{"formula": "atomic W adsorbed on Si-terminated tetragonal WSi2(112) precovered with 14.5 O per nm²", "case": "1.24 nm² cell", "xc": "optB88-vdW//rev-vdW-DF2", "remark": "the same calculation in rev-vdW-DF2 missed its lab check on clean surfaces; the surface itself rearranges; the layer rearranges into a higher form than its reference, and a lower one may exist; an adsorbed state may be short-lived; the layer has a lower arrangement that the search missed; may include a further rebuilding of the surface", "formation energy (against W(s)) [eV]": 1.17, "change in adsorption energy from the clean surface (positive if weaker) [eV]": -0.27}
{"formula": "oxygen vacancy in amorphous indium–yttrium oxide (In:Y atomic ratio 5:1)", "case": "site-averaged (3 sites, 4 In per O site), E_F = CBM, vs ½O2", "xc": "HSE06", "remark": "a learned potential made the glass; not checked against measurements", "formation energy (charge +2) [eV]": 2.81}
{"formula": "oxygen interstitial near the interface between orthorhombic Hf0.5Zr0.5O2(100) and amorphous Al2O3", "case": "4.1 Å into the amorphous Al2O3 from interface 1, bonded to 3 Al at charge 0, bonded to 3 Al at charge -2, Fermi level at the VBM of orthorhombic Hf0.5Zr0.5O2, against O2 molecules", "xc": "r²SCAN", "remark": "one site in one model; the defect moves or rebonds away from this site; not checked against measurements", "formation energy (charge 0) [eV]": 0.79}
{"formula": "interstitial O atom near the interface of SiO2 with GaN(1-100)", "case": "0.6 Å into the amorphous SiO2 from interface 1, bonded to 2 Si at charge 0, Fermi level at the VBM of GaN, against O2 molecules", "xc": "HISS", "remark": "one site in one model; the defect moves or rebonds away from this site; not checked against measurements", "formation energy (charge 0) [eV]": -1.71}